Calculated properties

According to r²SCAN, a Ga atom (bonded to 4 O; 3.91 Å from the defect) at an O vacancy (charge +2; the missing O was bonded to 3 In and 1 Ga; nearest metals In at 2.1 Å, Ga at 2.3 Å, In at 2.5 Å, In at 3.0 Å and Ga at 3.3 Å) in amorphous InGaZnO4 (remark: such values missed their lab check; a learned potential made the glass; includes a lasting rearrangement of the glass) has a ⁷¹Ga quadrupole coupling C_Q (eQV_zz/h) of 19.2 MHz and a η (EFG) of 0.43. At the rev-vdW-DF2 level, an ordered monolayer of the sulfonic acid C6H6O3S (R-SO3H → RSO3* + H*, R = phenyl, H* on a surface anion) on bare Cu2O(111) (4.84 molecules per nm², 3 per cell) (remark: not checked against measurements; a non-stoichiometric surface may be more stable; not every molecule is bonded to the surface; protons moved, so the layer isn't quite the equation's product; includes a rearrangement of the surface) shows an energy of reaction per attached molecule starting from the unfunctionalised substrate and the gas (negative if downhill) of -1.75 eV and an energy change per unit area on reaction of the gas with the uncoated surface (negative if energy is released) of -8.5 eV/nm². At the HSE06 on r²SCAN+rVV10 geometries level, a free-standing ZrO2 slab (parent phase: tetragonal P42/nmc, orientation: (110), cation layers: 6) (orientation given for a 3.6 × 3.6 × 5.2 Å bulk cell, each surface carrying 2 adsorbed HF per 26 Å²) (remark: not checked against measurements; sensitive to the arrangement of H; the k-mesh can miss a band edge) shows a mean IE of the two faces of 8.31 eV, an electron affinity E_vac − EC (avg. of both sides) of 2.43 eV and a calculated band gap (counting any surface states) of 5.88 eV. According to r²SCAN+rVV10, sphalerite-type GaN with Er occupying 16.7% of the cation sublattice (cell and ions relaxed to zero stress, single Ga40Er8N48 SQS cell) (remark: not checked against measurements) has a unit-cell edge length a of 4.605 Å.